Calculated properties

At the RPBE//r2SCAN+rVV10 level, the reaction O(g) → O(surface) on initially bare Ge(100), with buckled dimers (p(2×2)), after adsorbing 18.8 O per nm² (1.28 nm² cell) (remark: r2SCAN+rVV10 missed its lab check on metals; a rebuilt layer, which a real surface needn't reach) shows a coverage-averaged reaction energy, 0 → this coverage of -5.15 eV.
At the ωB97X-D3(BJ) level, gaseous CI2⁻ (doublet, anion of: diiodomethylene) shows a ZPE of 0.062 eV.
According to detailed balance with unit sticking on r2SCAN+rVV10//rev-vdW-DF2, Si<sub>2</sub>Cl<sub>6</sub>* on Si-terminated Mo<sub>5</sub>Si<sub>3</sub>(110) (remark: the same calculation in rev-vdW-DF2 missed its lab check on binding energies) has a common logarithm of the desorption rate coefficient k<sub>des</sub> in s⁻¹ at 200 °C of 11.6, a common logarithm of the desorption rate coefficient k<sub>des</sub> in s⁻¹ at 300 °C of 12.5 and a common logarithm of the desorption rate coefficient k<sub>des</sub> in s⁻¹ at 400 °C of 13.0.
According to harmonic transition-state theory on RPBE//rev-vdW-DF2, the surface step CH<sub>3</sub>CH(CH<sub>3</sub>)NC(CH<sub>3</sub>)NC(CH<sub>2</sub>)CH<sub>3</sub>* + O* → CH<sub>3</sub>CH(CH<sub>3</sub>)NC(CH<sub>3</sub>)NC(CH<sub>2</sub>)CH<sub>2</sub>* + OH* on the (111) face of copper has a common logarithm of the rate constant of the forward reaction in s⁻¹ per site, at 200 °C and unit coverages of 9.3, a common logarithm of the rate constant of the forward reaction in s⁻¹ per site, at 300 °C and unit coverages of 9.8, a common logarithm of the rate constant of the forward reaction in s⁻¹ per site, at 400 °C and unit coverages of 10.1 and a log10 k<sub>b</sub> (s⁻¹ per site, unit coverages) at 300 °C of 9.4.
At the DFT (r2SCAN) level, an O atom (bonded to 1 In, 1 Ga and 2 Zn; 3.06 Å from the defect) at an O vacancy (charge 0; the missing O was bonded to 2 In and 1 Ga; nearest metals In at 1.9 Å, In at 2.0 Å, Ga at 2.9 Å, Zn at 3.9 Å and Zn at 4.0 Å) in InGaZnO<sub>4</sub> (amorphous, low density, 5.53 g/cm³) (remark: not checked against measurements; a learned potential made the glass; with the core hole its sign may differ) shows an O 1s binding energy shift in the initial-state approximation, relative to the O mean in the pristine film of 0.11 eV and an initial-state O 1s core-level shift (CLS) from the same atom's binding energy in the pristine structure of -0.20 eV.
According to r2SCAN on HSE06 geometries, the Ti<sub>In</sub>–O<sub>i</sub> complex in bixbyite In<sub>2</sub>O<sub>3</sub> (charge 0, spin 1/2, on the In site with 6 O at a mean 2.19 Å, about C1 symmetry, nucleus: O with 1 Ti at 2.10 Å, 3 In at 2.12 to 2.23 Å and 1 O at 2.40 Å, 2.4 Å from the atom with the most spin) (remark: this charge is never the stable one) has a net unpaired spin inside the atomic Voronoi polyhedron of 0.037 electrons.
According to DFT (r2SCAN), the Σ3 (10-10) twin boundary in corundum Al2O3 has a largest interstitial void radius, measured to the nearest nucleus of 1.93 Å.
At the DFT (PBEsol) level, Ca-substituted m-phase ZrO<sub>2</sub> (P21/c) with a Ca cation fraction of 6.25% and a compensating O-vacancy fraction of 3.12% (in-plane cell vectors of the polar phase's (001) plane scaled by -2% biaxial strain, own orientation of lowest energy, one special quasi-random Zr<sub>30</sub>Ca<sub>2</sub>O<sub>62</sub> cell) (remark: not checked against measurements) shows a direction-averaged clamped-strain static permittivity of 19.2, a static κ normal to the film at fixed strain, long axis out-of-plane, 2-fold axis in-plane of 16.9, a mean high-frequency relative permittivity of 5.16, a lowest principal low-frequency permittivity at constant strain, electronic plus ionic of 16.8, a middle principal static relative permittivity at fixed strain of 19.8 and a largest principal static ε<sub>r</sub> at constant strain of 21.0.
At the ωB97M-V/SMD//B3LYP-D4 level, the aqueous cleavage of the Si-O bond of Si(OH)3-OCH3 (a cluster model of deposited SiO2) by water (extra explicit H2O: 3, medium: pure water, mechanism: associative) (remark: this method missed its lab check; the change with temperature is unreliable) shows a Δ‡G at 80 °C (greatest increase from the reactants or any preceding local minimum) of 99.3 kJ mol⁻¹, a log10 of the Eyring rate constant per bond (s⁻¹) in pure water at 80 °C of -1.8, a Δ‡G at 160 °C (greatest increase from the reactants or any preceding local minimum) of 114.8 kJ mol⁻¹ and a log10 of the Eyring rate constant per bond (s⁻¹) in pure water at 160 °C of -0.9.
According to LAK on r2SCAN geometries, an O atom (bonded to 2 In and 2 Zn; 2.96 Å from the defect) at an O vacancy holding one H (charge -1; as H on metal; the missing O was bonded to 1 In and 2 Zn; nearest metals Zn at 1.9 Å, Zn at 2.3 Å, Zn at 2.9 Å, In at 2.9 Å and Zn at 3.3 Å) in a-In–Ga–Zn–O with cation ratio In:Ga:Zn = 1:1:2 (remark: such values missed their lab check; a learned potential made the glass; it may ionize in a larger cell; metals trap two of the electrons, and in HSE06 such forms are almost never as stable as charge +1; includes a lasting rearrangement of the glass) has an oxygen-17 quadrupolar coupling C_Q of 2.14 MHz.
At the optB88-vdW//rev-vdW-DF2 level, atomic Br adsorbed on Si-terminated, (111)-oriented C54-TiSi<sub>2</sub> precovered with 18.4 × 10¹⁴ Si atoms/cm² (simulation cell of 1.36 nm² in the surface plane) (remark: the same calculation in rev-vdW-DF2 missed its lab check on clean surfaces; the surface itself rearranges; the layer rearranges into a lower form than its reference; an adsorbed state may be short-lived; the layer is metastable) shows an E<sub>ads</sub> (negative if bound) of -3.83 eV and a change in E<sub>ads</sub> with respect to the pristine surface (positive = less strongly bound) of -0.98 eV.
At the ωB97M-V//ωB97X-D3(BJ) level, the loss of Cl⁻ from WF<sub>4</sub>Cl<sub>2</sub> on gas-phase electron attachment to leave neutral WF<sub>4</sub>Cl (remark: not checked against measurements) shows a 0 K thermochemical threshold energy of -0.83 eV.
At the HSE06 on r2SCAN geometries level, a Zn atom (bonded to 4 O; 3.83 Å from the defect) at interstitial H (charge -1; as a hydroxyl; nearest metals In at 2.6 Å, In at 2.7 Å, Zn at 2.8 Å, Ga at 2.8 Å and Zn at 3.2 Å) in a-In–Ga–Zn–O with cation ratio In:Ga:Zn = 2:1:1 (remark: such values missed their lab check; a learned potential made the glass; it may ionize in a larger cell; metals trap two of the electrons, and in HSE06 such forms are almost never as stable as charge +1) shows a ⁶⁷Zn NMR quadrupolar coupling parameter C_Q of 24.6 MHz.
According to rev-vdW-DF2//r2SCAN+rVV10, the reaction N-H* + MoCl5 → N-MoCl4* + HCl at a full inhibitor layer of octylphosphonic acid (bound by OctPO3H2 + NH2* → PC8H18O3* + NH3; 4.3 per nm²), less one molecule per cell, on NH<sub>2</sub>/NH-terminated amorphous Si<sub>3</sub>N<sub>4</sub> (4.3 NH<sub>2</sub>/nm², 4.3 NH/nm²) (lateral cell area: 1.16 nm²) (remark: not checked against measurements; its edge-sharing tetrahedra may be unusually reactive; one patch of a glass that a learned potential made; the reference layer relaxed to a lower form; the slab has a lower form) has a ΔE<sub>r</sub> for non-interacting reactants going to non-interacting products of 2.20 eV.
According to hybrid DFT (HSE06), Cu<sub>Sn</sub> in tetragonal rutile SnO<sub>2</sub> (lowest formation energy configuration for each q) (remark: the spin is unsure; the supercell may bias an open shell's anisotropy; not checked against measurements) has a change in defect formation energy at -1.5% volumetric strain under hydrostatic deformation, charge state 0 of -83 meV, a change in defect formation energy at +1.5% volumetric strain under hydrostatic deformation, charge state 0 of 73 meV, a strain-induced shift in formation energy under -2% in-plane biaxial strain on (001), charge state q = 0 of -149 meV, a strain-induced shift in formation energy under +2% in-plane biaxial strain on (001), charge state q = 0 of 100 meV, a ΔE^f (q = 0, σ ∥ [100], ε = -1%) of -14 meV and a ΔE^f (q = 0, σ ∥ [100], ε = +1%) of 12 meV.
At the r2SCAN+rVV10 level, the N-on-S defect at an inner S position in a single layer of TiS<sub>3</sub> in vacuum shows a stable charge state at midgap Fermi level of 0.00 e.